NbPt in P4/nmm / PET-OMAD-S (machine-learned potential) / shear modulus (Hill average) 64.50 GPa / Young's modulus (Hill average) 175.9 GPa / elastic constant C11 329.5 GPa / elastic constant C12 116.0 GPa / elastic constant C13 177.4 GPa / elastic constant C33 343.2 GPa
Pb2Zn3CdO8 in R-3m / PBEsol / shear modulus (Hill average) 33.66 GPa / Young's modulus (Hill average) 93.61 GPa / elastic constant C11 199.8 GPa / elastic constant C12 116.3 GPa / elastic constant C13 106.5 GPa / elastic constant C33 223.4 GPa
InLu3C6N12 in R3 / HSE06 / shear modulus (Hill average) 28.48 GPa / Young's modulus (Hill average) 76.75 GPa / highest zone-centre vibration of the computed cell 2306 cm⁻¹ / energy of mixing from Lu2C3N6 and In2C3N6 in the R-3c structure 4.889 meV/atom / Poisson's ratio (Hill average) 0.347 / longitudinal speed of sound in a polycrystal 5.266 km/s
RbMgSb in P4/nmm / PET-MAD-S 1.6 (machine-learned potential) / shear modulus (Hill average) 14.90 GPa / Young's modulus (Hill average) 36.57 GPa / elastic constant C11 51.53 GPa / elastic constant C12 6.24 GPa / elastic constant C13 13.08 GPa / elastic constant C33 34.63 GPa